Calculated properties

formula  symmetry  functional  avg. NN distance at the Pb site (5 neighbors) [angstrom]
K$_{2}$Pb$_{2}$Se$_{5}$  C2/c  LDA  3.023